According to r2SCAN with HSE06 band edges, Mg vacancy in MgHgZn2S4 (I-42m) (in the growth that favours it most) has a formation energy with Fermi level in mid gap of 1.61 eV.
At the r2SCAN with HSE06 band edges level, a C substitutional on P in tetragonal ordered AlAs0.5P0.5 (P-4m2) (growth conditions giving the lowest defect formation energy) shows a formation energy with Fermi level in mid gap of 1.33 eV.
According to r2SCAN+rVV10 with HSE06 band edges, an Al monovacancy in AlSb (growth conditions giving the lowest defect formation energy) has a formation energy with Fermi level in mid gap of 2.15 eV.
At the r2SCAN with HSE06 band edges level, O on F's site in BaWTeO5F2 (P21/c) (site 4e at 0.42 0.03 0.6, in the growth that favours it most) shows a formation energy with Fermi level in mid gap of 0.65 eV.
According to r2SCAN with HSE06 band edges, an Y monovacancy in half-Heusler PtSbY (growth conditions giving the lowest defect formation energy) has a formation energy with Fermi level in mid gap of 1.20 eV.
At the r2SCAN+rVV10 with HSE06 band edges level, a F substitutional on Te in monoclinic SeTe2Zn3 (Cc) (under growth conditions most conducive to the defect, on the 4a site at (0.38, 0.08, 0.14)) shows a formation energy with Fermi level in mid gap of 1.66 eV.
According to r2SCAN+rVV10 with HSE06 band edges, a C substitutional on As in orthorhombic As4Sr3 (Fdd2) (Wyckoff site 16b, x = 0.09, y = 0.5, z = 0.0, growth conditions minimizing the defect formation energy) has a formation energy with Fermi level in mid gap of 3.34 eV.
According to r2SCAN with HSE06 band edges, an O monovacancy in monoclinic Bi2MgO4 (C2/m) (4i site at (0.38, 0, 0.55), under the growth conditions most favorable for the defect) (remark: further charges may be stable) has a formation energy with Fermi level in mid gap of 0.10 eV.